Ba2BP2 (C2/m) by r2SCAN meta-GGA -> magnetic moment per atom 0.00 μB/atom
In2Ag6H (Fm-3m) by r2SCAN meta-GGA -> magnetic moment per atom 0.00 μB/atom
RaLiCl3 (I4/mcm) by r2SCAN meta-GGA -> magnetic moment per atom 0.00 μB/atom
SnRu2Mg2 (I4/mmm) by r2SCAN meta-GGA -> magnetic moment per atom 0.00 μB/atom
Nb2PdTe6 (C2/m) by r²SCAN+rVV10 -> magnetic moment per atom 0.00 μB/atom
Heusler SnPd2Lu by r2SCAN meta-GGA -> magnetic moment per atom 0.00 μB/atom
Sn2Mg2ScLi (Fdd2) by r2SCAN meta-GGA -> magnetic moment per atom 0.00 μB/atom
In2K (Imma) by r2SCAN meta-GGA -> magnetic moment per atom 0.00 μB/atom